{"compound": "the reaction Sc(Me-amd)Cp2* → Sc(cyclo[CCHCHCHCH])(Me-amd)(Cp)* + H* on Al/Sc-terminated Al3Sc(111) precovered with 2.0 (Cp) per nm²", "system": "2.03 nm² cell, Me-amd: N,N'-dimethylacetamidinate", "method": "harmonic transition-state theory on optB88-vdW//rev-vdW-DF2", "remark": "the same calculation in rev-vdW-DF2 missed its lab check on clean surfaces' barriers; may be too fast, as any rise to the separated fragments isn't counted", "log10 of the forward rate constant in s⁻¹ (200 °C)": 0.5, "log10 of the forward rate constant in s⁻¹ (300 °C)": 2.5, "log10 of the forward rate constant in s⁻¹ (400 °C)": 3.9}
{"compound": "Al3O3N (amorphous)", "system": "reaction Al-N + H2 → Al-H + H-N of one molecule with one Al-N bond, at one 1.85 Å bond picked as typical, with the attacked Al bonded to 2 O and 2 N, and the leaving N to 4 Al at angles of 85°, 107° and 125° to the bond, at the transition state", "method": "r2SCAN+rVV10", "remark": "a learned potential made the glass; other bonds change too; the attacked bond doesn't fully break", "Bader charge of the attacked Al [e]": 2.44, "Bader charge of the leaving N [e]": -2.13, "Bader charge of the molecule's attacking H [e]": -0.61, "Bader charge of the transferred H [e]": 0.30}
{"compound": "luzonite Ga3AlAs4", "space_group": "P-43m", "system": "K interstitial defect, chemically ordered alloy, elemental reservoirs (Δμ_i = 0 for all species)", "method": "rev-vdW-DF2 with HSE06 band edges", "remark": "a lower state may be missing; not checked against measurements", "formation energy with Fermi level in mid gap [eV]": 2.40, "most stable charge with Fermi level in mid gap [e]": 1}
{"compound": "amorphous mixed oxide of indium, gallium and zinc in the atomic proportions 5:1:6", "system": "O atom (bonded to 4 Zn; 3.10 Å from the defect) at an O vacancy holding one H (charge +1; as H on metal; the missing O was bonded to 1 In and 2 Zn; nearest metals Zn at 1.9 Å, Zn at 2.0 Å, In at 2.3 Å, Zn at 2.8 Å and Zn at 3.1 Å)", "method": "HSE06 on r2SCAN geometries", "remark": "such values missed their lab check; a learned potential made the glass; includes a lasting rearrangement of the glass", "quadrupole coupling C_Q of ¹⁷O [MHz]": -2.24}
{"compound": "HfS2 in space group P-3m1 doped to 6.2×10²⁰ cm⁻³ with Cl on the S sublattice (2.08% of sites)", "system": "layered bulk, periodic dopants (q = 0), undoped r2SCAN+rVV10 cell, w/o SOC", "method": "HSE06 on r2SCAN+rVV10 geometries", "remark": "not checked against measurements", "band velocity relative to the undoped band's (corrected for the array's band folding, at the Fermi surface)": 0.98, "spectral weight kept by the unfolded band (at the Fermi surface) [%]": 85, "share of the band on Cl (at the Fermi surface) [%]": 0.3, "share of the band on the replaced atom before doping (at the Fermi surface) [%]": 0.4}
{"compound": "amorphous SiO2 with 2.1 OSiMe3 and 2.1 OH per nm²", "system": "etch step (*O)3Si(OH) + HF(g) + H2O(g) → (*O)3SiF + H2O(g) + H2O(g) (HF replacing OH, with H2O as the proton's relay), at the Si that starts bonded to O at 1.60, O at 1.61, O at 1.62 and O at 1.65 Å, whose 1.62 Å bond breaks, 1.45 nm² cell", "method": "rev-vdW-DF2//r2SCAN+rVV10", "remark": "not checked against measurements; one patch of a glass that a learned potential made; one site of one small amorphous model", "co-adsorption energy of both molecules before reaction (negative if bound) [eV]": -1.12, "reaction energy (from the separated reactants to the separated products) [eV]": -0.02, "reaction energy (from the separated reactants to the separated products, at the best site found) [eV]": -0.16, "reaction energy (from the separated reactants to the adsorbed products, before desorption) [eV]": -1.12, "desorption energy of both gaseous products [eV]": 1.10}
{"compound": "amorphous mixed oxide of indium, gallium and zinc in the atomic proportions 3:2:1", "system": "O atom (bonded to 2 In and 1 Ga; 3.14 Å from the defect) at interstitial H (charge -1; as a hydroxyl; nearest metals Ga at 2.6 Å, In at 2.7 Å, In at 2.8 Å, In at 3.0 Å and In at 3.4 Å)", "method": "DFT-r2SCAN", "remark": "not checked against measurements; a learned potential made the glass; it may ionize in a larger cell; metals trap two of the electrons, and in HSE06 such forms are almost never as stable as charge +1; without the cell's charged background, about 0.2 eV higher per unit of positive charge; with the core hole its sign may differ", "initial-state O 1s binding-energy shift (relative to its element's mean in the defect-free film) [eV]": -0.19, "initial-state O 1s binding-energy shift (relative to the same atom without the defect) [eV]": -0.21}
{"compound": "amorphous mixed oxide of indium, gallium and zinc in the atomic proportions 3:1:2", "system": "O atom (neighbours Zn at 1.95 Å (which has 4 O), In at 2.10 Å (5 O), In at 2.17 Å (5 O), Zn at 2.21 Å (5 O)), pristine structure from quench run 6, 1 eV line broadening, absolute energy scale set by the measured peak of ZnO", "method": "r2SCAN with a full core hole", "remark": "such values missed their lab check; a learned potential made the glass", "onset of the O K-edge absorption (where the cross-section reaches 0.25 Mb) [eV]": 531.73, "centroid of the O K-edge absorption (over 528 to 548 eV) [eV]": 538.37, "peak energy of the O K-edge absorption (1st of 3 peaks) [eV]": 535.1, "peak energy of the O K-edge absorption (2nd of 3 peaks) [eV]": 538.4, "peak energy of the O K-edge absorption (3rd of 3 peaks) [eV]": 546.4}
{"compound": "Zn4SeS3", "space_group": "P-43m", "system": "Bi at the S position, alloy with ordered site occupancies", "method": "DFT-HSE06", "remark": "this charge state isn't settled", "distance from the Bi atom to its nearest neighbour, Zn (charge 0) [Å]": 2.60, "displacement of the Bi atom from the lattice site (charge 0) [Å]": 0.03, "distance from the Bi atom to its nearest neighbour, Zn (charge -1) [Å]": 2.53, "displacement of the Bi atom from the lattice site (charge -1) [Å]": 0.01}
{"compound": "monoclinic hafnium oxide", "system": "defect pair of a H interstitial defect and S at the O position, O site surrounded by 3 Hf atoms averaging 2.08 Å away, m_tot(q = +3) = 0 μB, m_tot(q = +2) = 1 μB", "method": "DFT-HSE06", "remark": "it has rearranged away from the named sites; one charge is never the lowest (negative U); such energies were too low in their lab check", "vertical emission energy if radiative (electron capture at charge +3) [eV]": 1.10}
{"compound": "wurtzite AlN with Be on 8.33% of the cation sites and Zr on 8.33% of the cation sites", "system": "stress-free, one quasi-random Al40Be4Zr4N48 cell, uniform polarization reversal through the layered hexagonal structure", "method": "r2SCAN+rVV10", "remark": "not checked against measurements", "switching barrier [meV per formula unit]": 179.8, "energy of the reversed state relative to the start, with the dopants left in place [meV per formula unit]": -5.1, "spontaneous polarization (half the charge switched along c) [μC/cm²]": 126.4}
{"compound": "bare Ge(111), with adatoms and rest atoms (2×2)", "system": "etch step COF2(g) → COF (on 1 Ge) + F (on 1 Ge) (COF2 breaking its C-F bond), A_cell = 1.66 nm²", "method": "RPBE//r2SCAN+rVV10", "remark": "not checked against measurements; other bonds change too", "activation barrier (from the adsorbed state) [eV]": 0.46, "transition-state energy (relative to the separated reactants) [eV]": 0.56, "reverse barrier [eV]": 1.58, "overall barrier (largest rise from any state to a later one) [eV]": 0.56}